Simulation summary

- electron-induced heterolytic dissociation Te(CF<sub>3</sub>)Cl → TeCl⁻ + CF<sub>3</sub>⁺ in the gas phase: ωB97M-V//ωB97X-D3(BJ) (remark: not checked against measurements) thermochemical threshold at 0 K 8.70 eV
- reaction MoSF<sub>2</sub>(g) + e⁻ → MoSF⁺(g) + F(g) + 2e⁻: ωB97M-V//ωB97X-D3(BJ) (remark: not checked against measurements) thermochemical threshold at 0 K 13.75 eV
- gas-phase dissociative electron attachment e⁻ + IrCp(OH2) → Ir(OH2) + Cp⁻: r2SCAN-D4//ωB97X-D3(BJ) (remark: not checked against measurements; includes a large, rough spin-orbit shift; a ground state's spin is unsure) thermochemical threshold at 0 K 1.77 eV
- gas-phase dissociative electron attachment e⁻ + SiMeF2 → SiMeF + F⁻: CCSD(T)//ωB97X-D3(BJ) (remark: not checked against measurements) thermochemical threshold at 0 K 1.83 eV